Simulation summary

Q: What does HSE06 give for the Nb3N (100) surface in No. 62 (5.5 Å film)?
A: The theoretical band gap is 0.00 eV.

Task: estimate the HSE06 result for the (10-10) facet of kotulskite (PdTe) in No. 194 (10.8 Å film).
Answer: theoretical band gap 0.00 eV
Measurements on bulk PdTe (NiAs type, P63/mmc) find a band gap of 0 eV (a metal, no gap).

Task: estimate the HSEsol result for a (001) thin film of NaP (about 10 Å thick, with Li for the outermost Na).
Answer: theoretical band gap 2.04 eV

Q: What does HSE06 give for the GeSi3 (110) surface in No. 122 (3.9 Å film, hydrogen-capped)?
A: The theoretical band gap is 2.84 eV.